Simulation summary

Formula	Case	Functional	Remark	Initial-state O 1s binding-energy shift (relative to its element's mean in the defect-free film) [eV]	Initial-state O 1s binding-energy shift (relative to the same atom without the defect) [eV]
low-density amorphous InGaZnO4 (4.75 g/cm³)	O atom (bonded to 1 Ga and 2 Zn; 3.82 Å from the defect) at interstitial H (charge -1; as a hydroxyl; nearest metals Zn at 2.6 Å, Zn at 2.7 Å, In at 3.0 Å, Ga at 3.5 Å and In at 3.8 Å)	r²SCAN	not checked against measurements; a learned potential made the glass; the structure isn't a minimum in HSE06; metals trap two of the electrons, and in HSE06 such forms are almost never as stable as charge +1; includes a lasting rearrangement of the glass; without the cell's charged background, about 0.2 eV higher per unit of positive charge; with the core hole its sign may differ	-0.33	-0.14
In-Ga-Zn oxide (amorphous, 1:3:2 metal atomic ratio)	O atom (bonded to 1 In and 2 Zn; to 1 In, 1 Ga and 1 Zn without the defect; 2.55 Å from the defect) at an O vacancy (charge +2; the missing O was bonded to 1 In, 1 Ga and 2 Zn; nearest metals Ga at 2.0 Å, Zn at 2.1 Å, Zn at 2.5 Å, In at 2.7 Å and Ga at 3.5 Å)	r²SCAN	not checked against measurements; a learned potential made the glass; includes a lasting rearrangement of the glass; without the cell's charged background, about 0.2 eV higher per unit of positive charge; with the core hole its sign may differ	-0.54	0.16
amorphous ternary oxide containing indium and gallium in a mole ratio of 1 to 5	O atom (bonded to 1 In and 2 Ga; 3.96 Å from the defect) at an O vacancy holding one H (charge -1; as H on metal; the missing O was bonded to 3 Ga; nearest metals Ga at 1.8 Å, Ga at 1.8 Å, Ga at 2.6 Å, Ga at 3.4 Å and Ga at 3.5 Å)	r²SCAN	not checked against measurements; a learned potential made the glass; metals trap two of the electrons, and in HSE06 such forms are almost never as stable as charge +1; includes a lasting rearrangement of the glass; without the cell's charged background, about 0.2 eV higher per unit of positive charge; with the core hole its sign may differ	0.33	0.09
In-Ga-Zn oxide (amorphous, 3:1:1 metal atomic ratio)	O atom (bonded to 2 In and 1 Ga; 3.56 Å from the defect) at an O vacancy (charge +2; the missing O was bonded to 3 In and 1 Zn; nearest metals In at 2.5 Å, In at 2.6 Å, Zn at 2.7 Å, In at 2.9 Å and In at 3.4 Å)	r²SCAN	not checked against measurements; a learned potential made the glass; without the cell's charged background, about 0.2 eV higher per unit of positive charge; with the core hole its sign may differ	0.19	0.17
In-Ga-Zn oxide (amorphous, 4:1:1 metal atomic ratio)	O atom (bonded to 3 In and 1 Zn; 3.45 Å from the defect) at two interstitial H from a split H2 (charge 0; as one H on metal and a hydroxyl; the metals nearest to either H are In at 1.8 Å, In at 2.6 Å, In at 2.6 Å, In at 2.6 Å and In at 2.7 Å)	r²SCAN	not checked against measurements; a learned potential made the glass; with the core hole its sign may differ	0.20	-0.23
In-Ga-Zn oxide (amorphous, 1:4:1 metal atomic ratio)	O atom (bonded to 1 In and 2 Ga; 3.78 Å from the defect) at an O vacancy (charge +2; the missing O was bonded to 3 Ga; nearest metals Ga at 2.4 Å, Ga at 2.8 Å, Ga at 2.9 Å, Ga at 3.2 Å and Ga at 3.3 Å)	r²SCAN	not checked against measurements; a learned potential made the glass; includes a lasting rearrangement of the glass; without the cell's charged background, about 0.2 eV higher per unit of positive charge; with the core hole its sign may differ	0.39	-0.09
amorphous ternary oxide containing gallium and zinc in a mole ratio of 2 to 1	O atom (bonded to 2 Ga and 1 Zn; 2.64 Å from the defect) at interstitial H (charge +1; as a hydroxyl; nearest metals Ga at 2.4 Å, Zn at 2.5 Å, Zn at 2.6 Å, Ga at 2.7 Å and Ga at 3.0 Å)	r²SCAN	not checked against measurements; a learned potential made the glass; includes a lasting rearrangement of the glass; without the cell's charged background, about 0.2 eV higher per unit of positive charge; with the core hole its sign may differ	-0.04	0.17
amorphous In-Ga-Zn oxide (In:Ga:Zn = 2:1:3)	O atom (bonded to 2 In and 1 Ga; to 2 In, 1 Ga and 1 Zn without the defect; 2.84 Å from the defect) at an O vacancy (charge +2; the missing O was bonded to 2 In and 2 Zn; nearest metals In at 2.4 Å, In at 2.4 Å, Zn at 2.6 Å, Zn at 3.4 Å and Zn at 3.5 Å)	r²SCAN	not checked against measurements; a learned potential made the glass; without the cell's charged background, about 0.2 eV higher per unit of positive charge; with the core hole its sign may differ	-0.29	-0.28
amorphous ternary oxide containing indium and zinc in a mole ratio of 5 to 1	O atom (neighbours Zn at 2.00 Å (which has 5 O), In at 2.09 Å (6 O), In at 2.12 Å (6 O); 2.66 Å from the defect) at an O vacancy (charge +2; the missing O was bonded to 4 In; nearest metals In at 2.0 Å, In at 2.5 Å, In at 2.9 Å, In at 3.0 Å and Zn at 3.2 Å)	r²SCAN	not checked against measurements; a learned potential made the glass; includes a lasting rearrangement of the glass; without the cell's charged background, about 0.2 eV higher per unit of positive charge; with the core hole its sign may differ	-0.67	-0.71
amorphous ternary oxide containing indium and gallium in a mole ratio of 2 to 1	O atom (bonded to 1 In and 2 Ga; to 2 In and 1 Ga without the defect; 2.70 Å from the defect) at interstitial H (charge -1; as a hydroxyl; nearest metals In at 2.6 Å, In at 2.6 Å, Ga at 2.8 Å, Ga at 2.9 Å and In at 2.9 Å)	r²SCAN	not checked against measurements; a learned potential made the glass; it may ionize in a larger cell; metals trap two of the electrons, and in HSE06 such forms are almost never as stable as charge +1; includes a lasting rearrangement of the glass; without the cell's charged background, about 0.2 eV higher per unit of positive charge; with the core hole its sign may differ	-0.10	0.62
In-Ga-Zn oxide (amorphous, 3:2:1 metal atomic ratio)	O atom (bonded to 2 In, 1 Ga and 1 Zn; to 1 In, 1 Ga and 1 Zn without the defect; 3.34 Å from the defect) at an O vacancy (charge +2; the missing O was bonded to 1 In and 2 Ga; nearest metals Ga at 1.7 Å, In at 2.4 Å, Ga at 2.9 Å, Ga at 3.0 Å and In at 3.4 Å)	r²SCAN	not checked against measurements; a learned potential made the glass; includes a lasting rearrangement of the glass; without the cell's charged background, about 0.2 eV higher per unit of positive charge; with the core hole its sign may differ	0.45	0.06
amorphous ternary oxide containing indium and zinc in a mole ratio of 1 to 1	O atom (bonded to 2 In and 1 Zn; 3.61 Å from the defect) at interstitial H (charge +1; as a hydroxyl; nearest metals In at 2.4 Å, Zn at 2.4 Å, In at 2.7 Å, Zn at 2.7 Å and In at 2.7 Å)	r²SCAN	not checked against measurements; a learned potential made the glass; without the cell's charged background, about 0.2 eV higher per unit of positive charge; with the core hole its sign may differ	0.05	0.10